Computed values

According to DFT-r2SCAN, Zr4IrZn (space group I422) (remark: metallic, and in good metals electrons carry most of the heat) has a Pugh's ratio B/G of 3.93, a longitudinal sound velocity vL of 4.45 km s⁻¹, a shear-wave speed cs of 1.94 km s⁻¹, an average acoustic velocity of 2.19 km s⁻¹, a θ_Debye of 241 K and a κL,min of 0.63 W m⁻¹ K⁻¹. According to DFT-r2SCAN, Na3Tl2InO6 (space group C2/m) has a Pugh's ratio B/G of 1.88, a longitudinal sound velocity vL of 4.68 km s⁻¹, a shear-wave speed cs of 2.61 km s⁻¹, an average acoustic velocity of 2.91 km s⁻¹, a θ_Debye of 367 K and a κL,min of 0.99 W m⁻¹ K⁻¹. At the DFT-r2SCAN level, Ni3Ga2 (space group R-3m) (remark: metallic, and in good metals electrons carry most of the heat) shows a Pugh's ratio B/G of 3.11, a longitudinal sound velocity vL of 5.35 km s⁻¹, a shear-wave speed cs of 2.54 km s⁻¹, an average acoustic velocity of 2.85 km s⁻¹, a θ_Debye of 375 K and a κL,min of 1.1 W m⁻¹ K⁻¹. According to DFT-r2SCAN, T-Mg3Mn2Al18 (remark: metallic, and in good metals electrons carry most of the heat) has a Pugh's ratio B/G of 1.70, a longitudinal sound velocity vL of 7.01 km s⁻¹, a shear-wave speed cs of 4.03 km s⁻¹, an average acoustic velocity of 4.47 km s⁻¹, a θ_Debye of 526 K and a κL,min of 1.3 W m⁻¹ K⁻¹.